Calculated properties

According to r2SCAN, a neutral Al vacancy in Ba2GaAl in R3m (28-atom cell, from the pure elements) has a formation energy of 1.55 eV. According to r2SCAN, tetragonal Hf-Ti-Ag compound HfTiAg₂(110) surface in P4mm, No. 99 (t_film = 9.4 Å) has an average DOS within approximately ±0.2 eV of the Fermi level of 0.761 states/eV per atom.